Computed values

Zr_Mo–H_ad complex in free-standing monolayer 2H-MoS₂ | r2SCAN+rVV10 | charge state with the lowest formation energy at midgap E_F -1 e
MgO, zinc-on-magnesium substitution, in its lowest form at each charge | DD-r2SCAN (remark: not checked against measurements) | relaxation volume ΔV_rel of the +1 charge state, Fermi energy at the valence band edge 0.9 Å^3 | relaxation volume at charge +1, Fermi level at the bottom of the conduction band 11.3 Å^3
Si(100) (2×1) reconstructed surface with every dimer atom capped by one H, reaction Si-H* + Ru(EtCp)2 → Si-Ru(EtCp)* + EtCpH (Ru(EtCp)2 = bis(ethylcyclopentadienyl)ruthenium) at a full inhibitor layer of butylphosphonic acid (bound by BuPO3H2 + H* → PC4H10O3* + H2; 5.1 per nm²), less one molecule per cell,, 1.18 nm² cell, gas at 10 Pa | transition-state theory on HSE06-D3(BJ)//r2SCAN+rVV10 (remark: not checked against measurements; a structure isn't fully relaxed; a surface atom is drawn up, over an unknown barrier; from a constrained structure, not a true saddle; its electronic state is in doubt; other bonds change too; with estimated vibrations) | log10[k(250 °C)/s⁻¹] for the adsorbed precursor state reacting -58.4
single gas-phase pair of neutral H and Ba atoms, lowest electronic state found, relative to the separate atoms | scalar-relativistic r2SCAN (remark: not checked against measurements) | potential energy of interaction with the atoms 0.25 Å apart 744.6 eV | potential energy of interaction with the atoms 0.3 Å apart 501.5 eV | potential energy of interaction with the atoms 0.35 Å apart 351.7 eV | potential energy of interaction with the atoms 0.4 Å apart 256.5 eV | potential energy of interaction with the atoms 0.45 Å apart 193.2 eV | potential energy of interaction with the atoms 0.5 Å apart 149.2 eV
a-InGaZnO₄ (cooling rate 3 K/ps), O atom (bonded to 2 In and 1 Zn; 3.05 Å from the defect) at an O vacancy holding one H (charge +1; as H on metal; the missing O was bonded to 2 Ga and 1 Zn; nearest metals Ga at 1.7 Å, Zn at 1.8 Å, Ga at 2.1 Å, Zn at 3.6 Å and In at 3.6 Å) | r²SCAN (remark: such values missed their lab check; a learned potential made the glass; includes a lasting rearrangement of the glass) | nuclear quadrupole coupling constant C_Q of ¹⁷O 6.06 MHz | electric-field-gradient (EFG) asymmetry η 0.19
gas-phase bond fission of SiH₂(NiPr₂) yielding SiH(NiPr₂) + H | CCSD(T)//ωB97X-D3(BJ) (remark: not checked against measurements) | bond dissociation energy at 0 K 2.09 eV
bare Ru(0001), Si atom (in SiH; bonded to H, and to 3 Ru of the surface) of reacted SiH3 (split into SiH (on Ru) and 2 × H (on Ru)), coverage 0.99 per nm² | r2SCAN ΔSCF on r2SCAN+rVV10 geometries (remark: not checked against measurements; other products may be lower) | E_B(Si 2p3/2) + Φ(adsorbate-free surface) − E_B(Si 2p3/2 of Si bonded to 4 H in gas-phase SiH₄) -3.23 eV | initial-state (IS) shift of the Si 2p3/2 core-electron binding energy from that of Si attached to 4 H in gaseous SiH₄, corrected by adding the adsorbate-free surface's work function 0.89 eV | final-state (FS) term of the Si 2p3/2 CLS (ref. Si bound to 4 H in SiH₄ gas, adsorbate-free surface WF added) -4.12 eV
amorphous HfO2 with 6.7 OH per nm², reaction O-H* + Ru(tmm)(CO)3 → O-Ru(CO)3(tmm·H)* (Ru(tmm)(CO)3 = tricarbonyl(trimethylenemethane)ruthenium) at a full inhibitor layer of acetylacetone (enol) (bound by Hacac + OH* → C5H7O2* + H2O; 3.3 per nm²), 1.19 nm² cell | r2SCAN+rVV10 (remark: a surface atom is drawn up, over an unknown barrier; an unconfirmed saddle; one patch of a glass that a learned potential made) | Bader charge on the reacting O atom in the transition state -1.19 e | Bader charge on the reacting H atom in the transition state 0.43 e | Bader charge on the reacting Ru atom in the transition state 1.05 e | Bader charge on the reacting C atom in the transition state -0.17 e
initially bare CoSi2(111), ending in a Si-Co-Si trilayer, after adsorbing 3.6 F per nm², removal of one surface atom as SiF4(g), 1.10 nm² cell | rev-vdW-DF2//r2SCAN+rVV10 (remark: not checked against measurements; an upper bound) | minimum removal energy over the sites sampled, any ligands coming from the surface 0.87 eV
amorphous mixed oxide of indium, gallium and zinc in the atomic proportions 2:1:1, In atom (bonded to 6 O; to 5 O without the defect; 3.03 Å from the defect) at interstitial H (charge -1; as a hydroxyl; nearest metals Ga at 2.4 Å, In at 2.7 Å, In at 2.7 Å, In at 2.8 Å and In at 2.8 Å) | LAK on r2SCAN geometries (remark: such values missed their lab check, which had only other elements; a learned potential made the glass; metals trap two of the electrons, and in HSE06 such forms are almost never as stable as charge +1) | C_Q(¹¹⁵In) -317 MHz
the gas-phase dissociative electron attachment e⁻ + RuHF2 → RuF2⁻ + H | ωB97M-V//ωB97X-D3(BJ) (remark: not checked against measurements) | thermodynamic threshold (T = 0 K) 0.29 eV
gas-phase reaction CuCp(PH3) → CuCp + PH3 | ωB97M(2)//PBE0-D3(BJ) (remark: this method missed its lab check) | bond dissociation energy at 298 K (as an enthalpy) 199.3 kJ mol⁻¹